1. delta-FeAl3Si2 (Pbcn, no. 60): DFT-LDA formation energy per atom -0.35 eV per atom
2. HfZrGa2 (I-4m2): optB88-vdW (remark: doubtful: it includes the strain energy of another functional's geometry) formation energy per atom -0.60 eV per atom
3. CaBi2O4 (Fdd2): HSE06 hybrid DFT (remark: doubtful: it includes the strain energy of another functional's geometry) formation energy per atom -1.54 eV per atom
4. LaPd2Sn2 (C2/m): r2SCAN meta-GGA formation energy per atom -0.84 eV per atom
5. Ti4IrRh (P4/mmm, no. 123): SG4 (remark: doubtful: it includes the strain energy of another functional's geometry) formation energy per atom -0.67 eV per atom
6. TiPdIn (P63/mmc, no. 194): r2SCAN meta-GGA formation energy per atom -0.50 eV per atom
7. AgAs2 (P21/c): HSE06 hybrid DFT (remark: doubtful: it includes the strain energy of another functional's geometry) formation energy per atom -0.01 eV per atom
8. BaPd2P4 (I4/mmm): r²SCAN+rVV10 (remark: doubtful: it includes the strain energy of another functional's geometry) formation energy per atom -0.76 eV per atom
9. In2BiSe4 (Imma, no. 74): SevenNet-0 (machine-learned potential) formation energy per atom -0.45 eV per atom
10. Zr3Ti2Ir3 (P63/mcm): HSE06 hybrid DFT formation energy per atom -0.92 eV per atom
11. Ni3Sn (P63/mmc): HSE06 hybrid DFT (remark: doubtful: it includes the strain energy of another functional's geometry) formation energy per atom -0.15 eV per atom; vs measured: formation enthalpy = -93.8 kJ/mol, or -0.243 eV/atom (LT, 298 K)
12. RbNa2Bi (Pmmn, no. 59): HSE06 hybrid DFT formation energy per atom -0.44 eV per atom